DFT results

Al3GaPt4La2 in P-4m2
functional: r²SCAN
lattice parameter along the a axis: 4.342 angstrom
lattice constant c: 10.34 angstrom

Cu2BaSi in Pmmn
functional: r²SCAN
lattice parameter along the a axis: 4.190 angstrom
cell parameter along the b axis: 6.627 angstrom
lattice constant c: 6.083 angstrom
density ρ: 5.752 g/cm3
nearest-neighbor distance averaged over all atoms: 2.613 angstrom
shortest interatomic distance: 2.426 angstrom